Simulation summary

With HSE06, we obtain for Rb4CuAlTe4 [I222] a calculated VBM–CBM gap of 2.78 eV. With HSE06, we obtain for PbAu2F8 [P422] a volume per atom of 26.0 Å³ per atom. Calculations on LiBF4 [Pmn2_1] with PBE0 yield a calculated minimum direct band gap of 12.09 eV and a mass per unit volume of 2.54 g/cm3. Experiment gives LiBF4 (P3121) a density of 1.967 g/cm³. Calculations on TiVBe3 [P4/mmm] with r2SCAN yield a net magnetization of 0.00 μ_B/atom. With r2SCAN, we obtain for BaSrB4C4 [I422] a net magnetization of 0.00 μ_B/atom. Calculations on CsAuSb [Cmcm] with r2SCAN yield a volume per atom of 39.4 Å³ per atom. Calculations on BaSc2OF6 [Cmmm] with r2SCAN yield a volume per atom of 14.2 Å³ per atom. Calculations on Ba2SmNbO6 [Fm-3m] with r2SCAN yield a mass per unit volume of 6.49 g/cm3 and an E_compound − E_competing phases of 9 meV per atom. In the lab, it shows a density of 6.666 g/cm³.